First-principles data

Within DFT-r2SCAN, Ta3W2Ru (space group P4/mmm) is found to have a cell parameter a of 3.199 Å, a c-axis length of 9.650 Å, a density of 17.01 g/cm3, a nearest-neighbor distance averaged over all atoms of 2.771 Å and a shortest interatomic contact of 2.766 Å. Within DFT-r2SCAN, In4AsSb3 (space group I-42m) is found to have a cell parameter a of 6.448 Å and a c-axis length of 12.88 Å. Fe substituting for Ti in Ruddlesden-Popper Sr2TiO4 (space group I4/mmm) (1 in 5) was studied in DFT-PBEsol, where its cell parameter a equals 3.853 Å, its c-axis length equals 12.47 Å, its mean distance between the dopant and its 6 nearest neighbours equals 1.889 Å and its lattice volume change on a per-atom basis equals -1.587 %. Within DFT-r2SCAN, MoPd6Zn (space group P4/mmm) is found to have a cell parameter a of 3.887 Å and a c-axis length of 7.775 Å. Niobium incorporated on the tantalum sublattice in orthorhombic TiTa2B4 (space group Immm, no. 71) (on 1 of 10 sublattice sites) was studied in DFT-r2SCAN, where its cell parameter a equals 3.100 Å, its unit-cell parameter b equals 3.270 Å, its c-axis length equals 13.94 Å, its mean distance between the dopant and its 7 nearest neighbours equals 2.405 Å and its lattice volume change on a per-atom basis equals 0.102 %. trigonal Ta2Mo3C2N3 (space group P3m1, no. 156) was studied in DFT-r2SCAN, where its cell parameter a equals 2.922 Å and its c-axis length equals 14.21 Å. S substituting for C in Ti3AlC2 (space group P63/mmc) (1 in 16) was studied in DFT-r2SCAN, where its cell parameter a equals 3.092 Å, its c-axis length equals 18.64 Å, its mean distance between the dopant and its 6 nearest neighbours equals 2.280 Å and its lattice volume change on a per-atom basis equals 1.528 %. Within DFT-r2SCAN, Ti4V2C3N3 (space group P4mm) is found to have a cell parameter a of 2.972 Å and a c-axis length of 12.79 Å. Within DFT-PBEsol, gallium incorporated on the gold sublattice in cubic Ni3AuC (space group Pm-3m, no. 221) (on 1 of 8 sublattice sites) is found to have a cell parameter a of 3.781 Å, a mean distance between the dopant and its 12 nearest neighbours of 2.556 Å and a lattice volume change on a per-atom basis of -0.613 %. Pt6In8Si (space group R-3) was studied in DFT-r2SCAN, where its cell parameter a equals 7.736 Å, its c-axis length equals 16.94 Å, its density equals 12.01 g/cm3, its nearest-neighbor distance averaged over all atoms equals 2.651 Å and its average distance d_avg from In to the 11 nearest atoms equals 3.010 Å. Within DFT-r2SCAN, Pt substituting for Cu (site 1 of 3) in AuCu6Sn5 (space group P-6m2) (1 in 18) is found to have a cell parameter a of 4.086 Å, a c-axis length of 15.22 Å, a mean distance between the dopant and its 8 nearest neighbours of 2.699 Å and a lattice volume change on a per-atom basis of 0.700 %. Within DFT-r2SCAN, bismuth incorporated on the tin sublattice (next to 2 Ge and 2 Sn) in monoclinic ordered Sn0.4Ge0.6 (space group C2, no. 5) (on 1 of 12 sublattice sites) is found to have a cell parameter a of 13.52 Å, a unit-cell parameter b of 6.076 Å, a c-axis length of 9.551 Å, a mean distance between the dopant and its 4 nearest neighbours of 2.857 Å and a lattice volume change on a per-atom basis of 1.599 %. Within DFT-r2SCAN, gallium incorporated on the zinc sublattice (site 1 of 2) in hexagonal Cu13Zn3 (space group P-6m2, no. 187) (on 1 of 9 sublattice sites) is found to have a cell parameter a of 5.104 Å, a c-axis length of 8.369 Å, a mean distance between the dopant and its 12 nearest neighbours of 2.565 Å and a lattice volume change on a per-atom basis of 0.149 %. Within DFT-PBEsol, S substituting for O (5-fold site) in orthorhombic SrSnO3 (space group Pnma) (4.17% S) is found to have a cell parameter a of 5.821 Å, a unit-cell parameter b of 8.091 Å, a c-axis length of 5.786 Å, a mean distance between the dopant and its 2 nearest neighbours of 2.353 Å and a lattice volume change on a per-atom basis of 3.004 %. Lithium incorporated on the copper sublattice in tetragonal Au3Cu2 (space group I4/mmm, no. 139) (on 1 of 10 sublattice sites) was studied in DFT-r2SCAN, where its cell parameter a equals 2.826 Å, its c-axis length equals 18.99 Å, its mean distance between the dopant and its 12 nearest neighbours equals 2.747 Å and its lattice volume change on a per-atom basis equals 0.039 %. Within DFT-r2SCAN, gallium incorporated on the germanium sublattice (next to 2 Ge and 2 Si) in monoclinic Sn2Ge3Si7 (space group Cm, no. 8) (on 1 of 9 sublattice sites) is found to have a cell parameter a of 13.32 Å, a unit-cell parameter b of 4.004 Å, a c-axis length of 11.44 Å, a mean distance between the dopant and its 4 nearest neighbours of 2.423 Å and a lattice volume change on a per-atom basis of -0.042 %. Within DFT-r2SCAN, Cd2Hg3ZnSe6 (space group P3m1) is found to have a cell parameter a of 4.290 Å and a c-axis length of 21.20 Å. Vanadium incorporated on the molybdenum sublattice (site 1 of 2) in γ'-MoC (on 1 of 16 sublattice sites) was studied in DFT-r2SCAN, where its cell parameter a equals 2.911 Å, its c-axis length equals 11.32 Å, its mean distance between the dopant and its 6 nearest neighbours equals 2.165 Å and its lattice volume change on a per-atom basis equals -0.619 %. triclinic Zr2TaSe6 (space group P-1, no. 2) was studied in r2SCAN+D3(BJ), where its cell parameter a equals 3.669 Å, its unit-cell parameter b equals 7.672 Å and its c-axis length equals 8.432 Å. Within DFT-HSE06, Se substituting for O in scheelite-type LuVO4 (space group I41/a) (3.12% Se) is found to have a cell parameter a of 5.004 Å, a c-axis length of 11.38 Å, an average distance from the dopant site to its nearest neighbor of 2.219 Å and a lattice volume change on a per-atom basis of 4.253 %. Ga substituting for Sn in Pt2SnSi2 (space group P63/mmc) (1 in 8) was studied in DFT-r2SCAN, where its cell parameter a equals 4.042 Å, its c-axis length equals 12.34 Å, its mean distance between the dopant and its 6 nearest neighbours equals 2.726 Å and its lattice volume change on a per-atom basis equals -0.864 %. tetragonal CoPt2Al (space group I4/mmm, no. 139) was studied in DFT-PBEsol, where its cell parameter a equals 3.874 Å and its c-axis length equals 7.198 Å. Sb substituting for Bi in Pt5GaBi (space group P4/mmm) (1 in 4) was studied in DFT-r2SCAN, where its cell parameter a equals 3.970 Å, its c-axis length equals 7.675 Å, its mean distance between the dopant and its 8 nearest neighbours equals 2.741 Å and its lattice volume change on a per-atom basis equals -1.019 %. Within DFT-r2SCAN, carbon incorporated on the nitrogen sublattice (site 8 of 8) in monoclinic ordered Sc0.125In0.375Ga0.5N (space group Pm, no. 6) (on 1 of 16 sublattice sites) is found to have a cell parameter a of 5.853 Å, a unit-cell parameter b of 3.359 Å, a c-axis length of 10.85 Å, a mean distance between the dopant and its 4 nearest neighbours of 2.051 Å and a lattice volume change on a per-atom basis of 0.515 %. Within DFT-r2SCAN, hafnium incorporated on the titanium sublattice in B19 TiAu (space group Pmma, no. 51) (on 1 of 16 sublattice sites) is found to have a cell parameter a of 4.614 Å, a unit-cell parameter b of 2.988 Å, a c-axis length of 4.937 Å, a mean distance between the dopant and its 12 nearest neighbours of 2.925 Å and a lattice volume change on a per-atom basis of 0.857 %. Within DFT-r2SCAN, an ultrathin sheet of NbMo3S4Se4 is found to have a cell parameter a of 3.304 Å, a unit-cell parameter b of 11.45 Å and a geometric thickness (center to center of the outermost atoms) of 3.307 Å. Y substituting for Ca in Ca2Pd9Sb4 (space group P-3m1) (16.7% Y) was studied in DFT-r2SCAN (remark: doubtful: the cells may differ in a second way, such as a distortion that only some of them made, so their differences needn't come from the stated change), where its cell parameter a equals 4.515 Å, its c-axis length equals 16.28 Å, its mean distance between the dopant and its 14 nearest neighbours equals 3.205 Å and its lattice volume change on a per-atom basis equals 0.331 %. Within r2SCAN+D3(BJ), magnesium incorporated on the tungsten sublattice in 2H-WS2 (on 1 of 8 sublattice sites) is found to have a cell parameter a of 3.216 Å, a c-axis length of 12.26 Å, a mean distance between the dopant and its 6 nearest neighbours of 2.477 Å and a lattice volume change on a per-atom basis of 1.893 %. Within DFT-PBEsol, triclinic BaAg2SnSeS2Te (space group P1, no. 1) is found to have a cell parameter a of 6.426 Å, a unit-cell parameter b of 6.453 Å, a c-axis length of 6.719 Å, a density of 5.686 g/cm3, a nearest-neighbor distance averaged over all atoms of 2.583 Å and an average distance d_avg from Se to the 2 nearest atoms of 2.534 Å. Within DFT-r2SCAN, rhombohedral Ca4Zn2Al (space group R-3m, no. 166) is found to have a cell parameter a of 5.171 Å, a c-axis length of 25.38 Å, a density of 2.697 g/cm3, a nearest-neighbor distance averaged over all atoms of 3.147 Å and a shortest interatomic contact of 3.104 Å. α-OsP4 was studied in DFT-r2SCAN, where its cell parameter a equals 4.708 Å, its unit-cell parameter b equals 4.694 Å and its c-axis length equals 7.123 Å. Within r2SCAN+D3(BJ), Pb substituting for Ga (site 1 of 8) in Ga8TeSe5S2 (space group Pm) (1 in 32) is found to have a cell parameter a of 6.526 Å, a unit-cell parameter b of 3.772 Å, a c-axis length of 16.24 Å, a mean distance between the dopant and its 4 nearest neighbours of 2.761 Å and a lattice volume change on a per-atom basis of 1.309 %.